Formula  Symmetry  Functional  Result
Ca3FP2  C2/c, No. 15  r2SCAN  me* at 16° from [101] 0.56 m_e; me* at 28° from [10−1] 1.9 m_e
La2Mo2O9  P1, No. 1  r2SCAN  effective electron mass m*e (∥ [10−1]) 16 m_e; electron effective mass at 21° from the normal to the ac plane 24 m_e; me* at 14° from [1−11] 49 m_e
K6MgS4  P6_3mc, No. 186  r2SCAN+rVV10  me* in the ab plane 0.46 m_e; effective mass of electrons along the crystallographic c axis 0.51 m_e
YVO3  P63cm  r2SCAN+U  me* in the ab plane 1.6 m_e
CeNa2Rb2S4  C2/m, No. 12  r2SCAN+rVV10  electron effective mass along [010] 26 m_e
BaKNpS4  I4mm, No. 107  r2SCAN+rVV10  me* in the ab plane 3.7 m_e; effective mass of electrons along the crystallographic c axis 37 m_e
F3FeNa  Cmcm, No. 63  r2SCAN+U  effective mass of electrons along the crystallographic a axis 0.56 m_e; electron effective mass along [010] 0.58 m_e; effective mass of electrons along the crystallographic c axis 0.64 m_e
MoO8V2  Cm, No. 8  r2SCAN+rVV10  electron effective mass along [010] 0.59 m_e; electron effective mass at 4° from the normal to the bc plane 4.6 m_e; electron effective mass at 4° from the c axis 16 m_e
Li2Mo4O13  P-1, No. 2  r2SCAN  electron effective mass along [010] 2.3 m_e; effective electron mass at 4° to the a direction 9.5 m_e
LaS3Tm  Pnma, No. 62  r2SCAN  electron effective mass along [010] 0.38 m_e; effective mass of electrons along the crystallographic a axis 0.53 m_e; effective mass of electrons along the crystallographic c axis 0.56 m_e
Ac2N6P2Zr  R-3m, No. 166  r2SCAN  me* in the ab plane 0.92 m_e; effective mass of electrons along the crystallographic c axis 0.49 m_e
Na2PbPuS4  P2/m, No. 10  r2SCAN  electron effective mass along [010] 2.7 m_e; effective mass of electrons along the crystallographic a axis 5.2 m_e
Cl6KMoTl  P-31c, No. 163  r2SCAN+U+rVV10  me* in the ab plane 5.6 m_e
C8HCsN4O2  P-1, No. 2  r2SCAN+rVV10  me* at 22° from [1−10] 7.7 m_e; me* at 4° from [110] 22 m_e
Ba2TeSe5  Cm  r2SCAN+rVV10  effective mass of electrons along the crystallographic c axis 0.15 m_e; electron effective mass along [010] 0.30 m_e; electron effective mass perpendicular to the bc plane 2.2 m_e
BaS6Sn3  P2_1/m, No. 11  r2SCAN+rVV10  electron effective mass along [010] 0.38 m_e; electron effective mass at 8° from the c axis 0.89 m_e; electron effective mass at 8° from the normal to the bc plane 2.1 m_e